Task: estimate the transition-state theory on ωB97M-V//r²SCAN+rVV10 result for tetrakis(dimethylamido)zirconium adsorbed on a full inhibitor layer of acetic acid (bound by AcOH + OH* → C2H3O2* + H2O; 3.4 per nm²) on amorphous SiO$_2$ surface bearing 4.1 OH groups per nm² (at a gas pressure of 10 Pa, in a 1.45 nm² simulation cell) (remark: not checked against measurements; one patch of a glass that a learned potential made; the slab has a lower form; with estimated vibrations).
Answer: log₁₀ of the equilibrium fractional surface coverage of the undissociated molecule at 250 °C, reactions excluded -7.8

Task: estimate the transition-state theory on optB88-vdW//r²SCAN+rVV10 result for MoO2Cl2 adsorbed on a full inhibitor layer of 3-hexyne (bound by hexyne + H* → C6H11*; 2.7 per nm²) on amorphous TiO$_2$ surface bearing 4.1 OH groups per nm² (at a gas pressure of 10 Pa, in a 1.46 nm² simulation cell) (remark: not checked against measurements; one patch of a glass that a learned potential made; with estimated vibrations).
Answer: log₁₀ of the equilibrium fractional surface coverage of the undissociated molecule at 400 °C, reactions excluded -8.2

Task: estimate the transition-state theory on rev-vdW-DF2//r²SCAN+rVV10 result for MoCl5 adsorbed on a full inhibitor layer of CF3COOH (bound by CF3COOH → C2O2F3* + ½ H2; 5.6 per nm²), less one molecule per cell, on clean TiN (100) facet (at a gas pressure of 10 Pa, in a 1.78 nm² simulation cell) (remark: not checked against measurements; with estimated vibrations).
Answer: log₁₀ of the equilibrium fractional surface coverage of the undissociated molecule at 400 °C, reactions excluded -11.2

Task: estimate the transition-state theory on r²SCAN+rVV10 result for HfCl4 adsorbed on a full inhibitor layer of trichloro(propyl)silane (bound by Si(nPr)Cl3 → SiC3H7Cl2* + Cl*; 2.0 per nm²) on bare Cu(111) surface (at a gas pressure of 10 Pa, in a 1.48 nm² simulation cell) (remark: not checked against measurements; the adsorbed precursor has a lower state, perhaps behind a barrier; with estimated vibrations).
Answer: log₁₀ of the equilibrium fractional surface coverage of the undissociated molecule at 250 °C, reactions excluded -9.1

Q: What does transition-state theory on r²SCAN+rVV10 give for tricarbonyl(cycloheptatriene)molybdenum adsorbed on a full inhibitor layer of (dimethylamino)trimethylsilane (bound by SiMe3(NMe2) → SiC5H14N* + ½ H2; 2.0 per nm²), less one molecule per cell, on bare W(110) surface (at a gas pressure of 10 Pa, in a 1.48 nm² simulation cell) (remark: not checked against measurements; the adsorbed molecule has taken so much charge that it has all but reacted; with estimated vibrations)?
A: The log₁₀ of the equilibrium fractional surface coverage of the undissociated molecule at 250 °C, reactions excluded is 0.0.

Task: estimate the transition-state theory on HSE06-D3(BJ)//r²SCAN+rVV10 result for WCl5 adsorbed on a full inhibitor layer of acetic acid (bound by AcOH + OH* → C2H3O2* + H2O; 5.4 per nm²), less one molecule per cell, on amorphous Al$_2$O$_3$ surface bearing 7.2 OH groups per nm² (at a gas pressure of 10 Pa, in a 1.11 nm² simulation cell) (remark: not checked against measurements; one patch of a glass that a learned potential made; the reference layer relaxed to a lower form; the slab has a lower form; with estimated vibrations).
Answer: log₁₀ of the equilibrium fractional surface coverage of the undissociated molecule at 400 °C, reactions excluded -2.3

Task: estimate the transition-state theory on r²SCAN+rVV10 result for 3-hexyne adsorbed on amorphous Si$_3$N$_4$ with 4.3 NH$_2$ and 4.3 NH per 100 Å² of surface (at a gas pressure of 10 Pa, in a 1.16 nm² simulation cell) (remark: not checked against measurements; one patch of a glass that a learned potential made; the slab has a lower form).
Answer: log₁₀ of the equilibrium fractional surface coverage of the undissociated molecule at 250 °C, reactions excluded -6.3

Q: What does transition-state theory on r²SCAN+rVV10 give for MoCl5 adsorbed on a full inhibitor layer of trichloro(propyl)silane (bound by Si(nPr)Cl3 → SiC3H7* + 3 Cl*; 2.0 per nm²) on bare Mo(110) surface (at a gas pressure of 10 Pa, in a 1.54 nm² simulation cell) (remark: not checked against measurements; the inhibitors move aside, over an unknown barrier; with estimated vibrations)?
A: The log₁₀ of the equilibrium fractional surface coverage of the undissociated molecule at 400 °C, reactions excluded is 0.0.